the gas-phase dissociative electron attachment e⁻ + (SiCl3)2O → SiCl3OSiCl2 + Cl⁻, parent molecule: hexachlorodisiloxane by B2GP-PLYP-D3(BJ)//ωB97X-D3(BJ) (remark: not checked against measurements) → thermochemical threshold energy at 0 K 1.23 eV
3R-MoS2, Na replacing Mo by r2SCAN+rVV10 with HSE06 band edges (remark: a charge may not be stable) → lowest stable charge -3 e
PbZrO3 (R3c) by DFT (LDA) (remark: not checked against measurements; the cell is polar, so this may be a frozen ferroelectric's response) → static dielectric constant (at 0 K) 67
the Σ5 (310) twin boundary in B20 CoSi by DFT (r2SCAN) (remark: not checked against measurements) → grain boundary energy 1.227 J/m², excess volume per area 0.27 Å
H2O/2OH defect from one additional water molecule in amorphous In-Ga-Zn-O (cation composition 1:1:2), at a site beside a void where it rests at charge 0 as two hydroxyls, with O bonded to Zn at 1.92 Å, Zn at 2.08 Å, In at 2.35 Å, and O bonded to Ga at 1.83 Å, Zn at 1.97 Å, Fermi level at the conduction band minimum, against water vapour by HISS (remark: a learned potential made the glass; not checked against measurements, and a related check on crystals missed; without dispersion; one site in one model) → formation energy (charge 0) -1.60 eV
wurtzite-phase AlN(0001) capacitor with RuO2-terminated SrRuO3(001) top and bottom electrodes shorted together, 8 cation planes thick, cubic perovskite SrRuO3 strained to fit the film, single domain by LDA on r2SCAN+rVV10 geometries (remark: the same calculation in r2SCAN+rVV10 missed its lab check; an electrode reconstructed; an interface reacted; sensitive to spin; includes any change in the interface's bonding) → change in the electron barrier on polarization switching (pointing away from the electrode minus toward it) 0.77 eV
gaseous SiH2Cl⁻, singlet, anion of: chlorosilyl radical by ωB97X-D3(BJ) → Hirshfeld charge on the Si atom -0.29 e, Hirshfeld charge on each H atom -0.16 e, Hirshfeld charge on the Cl atom -0.39 e
TiO2 in its anatase form, (112)-oriented film under -2% biaxial strain, space group C2/c, axes of the ideal anatase cell with a ≤ b by PBEsol on r2SCAN+rVV10 geometries (remark: this method missed its lab check) → optical permittivity along a 6.89, optical permittivity along b 6.89, optical permittivity along c 6.27